rhombohedral ZnInGaO4 (space group R3m), Re_In by DFT (r2SCAN) → shortest Re–O bond length, q = +4 1.87 Å, displacement of Re from the lattice site in charge state +4 0.12 Å, shortest Re–O bond length, q = +3 1.92 Å, displacement of Re from the lattice site in charge state +3 0.05 Å, shortest Re–O bond length, q = +2 1.98 Å, displacement of Re from the lattice site in charge state +2 0.01 Å
TiF4 adsorbed at the bare (0001) face of α-Al2O3, molecular adsorption, coverage 0.73 nm⁻² by r²SCAN+rVV10 (remark: partly dissociated, with a bond stretched by over 18%) → shortest Ti-O bond length between adsorbate and surface 2.05 Å, shortest F-Al bond length between adsorbate and surface 1.75 Å, largest change in d(Ti–F) from the free to the adsorbed molecule 0.333 Å